Computed values

r2SCAN+rVV10 predicts that IrBrCl6 in C2/c has a Bader volume averaged over Ir sites of 13.5 Å^3, a Bader volume averaged over Br sites of 29.6 Å^3 and a Bader volume averaged over Cl sites of 26.8 Å^3.